Zr4AlN3 (space group P63/mmc) by r2SCAN meta-GGA -> width of the hyperbolic range of photon energy 0.00 eV, chroma C* 9, lightness L* 85, redness a* -6, yellowness b* 7, least plasma energy over polarisations 2.53 eV